Formula  Case  Method  Remark  Ga 1s BE shift (initial state only) vs. mean Ga BE of the defect-free film [eV]  Initial-state contribution to the Ga 1s binding energy shift, referenced to the same atom with no defect present [eV]
a-InGaO (In:Ga = 1:2)  Ga atom (bonded to 6 O; 3.99 Å from the defect) at interstitial H (charge -1; as H on metal; nearest metals Ga at 1.5 Å, Ga at 1.9 Å, Ga at 2.8 Å, In at 3.0 Å and Ga at 3.1 Å)  DFT (r2SCAN)  not checked against measurements; a learned potential made the glass; usually not the lowest form at this charge; without the cell's charged background, about 0.2 eV higher per unit of positive charge; with the core hole its sign may differ  -0.40  -0.14
amorphous Ga-Zn oxide (Ga:Zn = 5:1)  Ga atom (neighbours O at 1.84, 1.84 and 1.86 Å; H at 1.62 Å; nearest metal Ga at 3.05 Å; 1.62 Å from the defect) at an O vacancy with one H 2.2 Å away (charge -1; as H on metal; the missing O was bonded to 2 Ga and 1 Zn; the metals nearest to the vacant site are Ga at 1.6 Å, Ga at 1.7 Å, Zn at 2.4 Å, Ga at 3.0 Å and Ga at 3.1 Å)  DFT (r2SCAN)  not checked against measurements; a learned potential made the glass; metals trap two of the electrons; without the cell's charged background, about 0.2 eV higher per unit of positive charge; with the core hole its sign may differ  0.58  0.25
a-InGaO (In:Ga = 1:5)  Ga atom (bonded to 4 O; 3.53 Å from the defect) at an O vacancy holding one H (charge +1; as H on metal; the missing O was bonded to 3 Ga; nearest metals Ga at 1.5 Å, Ga at 1.9 Å, Ga at 3.4 Å, Ga at 3.6 Å and Ga at 3.6 Å)  DFT (r2SCAN)  not checked against measurements; a learned potential made the glass; includes a lasting rearrangement of the glass; without the cell's charged background, about 0.2 eV higher per unit of positive charge; with the core hole its sign may differ  -0.10  -0.19